DFT results

Ge2 O1 Sc4 (space group I4/mmm), (100) face, 10.3 Å film; MACE-MPA-0 (machine-learned potential); surface formation energy 1.13 J m-2
Hf2 N3 V1 (space group P-3m1), (10-10) face, 8.1 Å film; hybrid DFT (HSE06) (remark: doubtful: it includes the strain energy of another functional's geometry); surface formation energy 2.37 J m-2
Rh2 Y2 Zn1 (space group C2/c), (100) face, 9.5 Å film; HSEsol (remark: doubtful: it includes the strain energy of another functional's geometry); surface formation energy 1.47 J m-2
Y2ScAu (space group Imm2), (100) surface, 3.6 Å film; DFT (r2SCAN); surface formation energy 1.29 J m-2
As1 Au1 Zr4 (space group P4/mcc), (101) face, 8.4 Å film; r2SCAN+SOC (remark: doubtful: it includes the strain energy of another functional's geometry); surface formation energy 1.64 J m-2
Ir1 Ni4 Sc5 (space group P4/mmm), (101) face, 9.2 Å film; MACE-MPA-0 (machine-learned potential); surface formation energy 1.71 J m-2
Zn3SeTe2 (space group Cc), (010) surface, 6.3 Å film; DFT (r2SCAN); surface formation energy 0.38 J m-2
Cu2 Dy1 Si2 (space group I4/mmm), (100) face, 7.8 Å film; DFT-PBEsol; surface formation energy 1.79 J m-2